Calculated properties

* corundum (Al2O3), In on the Al site, charge state -1, total spin 1/2, approximate point group C3: PBEsol on HSE06 geometries (remark: this charge is never the stable one) total spin-up minus spin-down population of the Al atoms 0.08 electrons, total spin-up minus spin-down population of the In atoms 0.34 electrons, total spin-up minus spin-down population of the O atoms 0.58 electrons